Simulation summary

We ran EAM (force field) on tetragonal Fe$_{6}$PtNi (space group P4/mmm, no. 123) (ε_[100] = -0.5%, uniaxial) and found that its atomic volume is 11.5 Å^3/atom.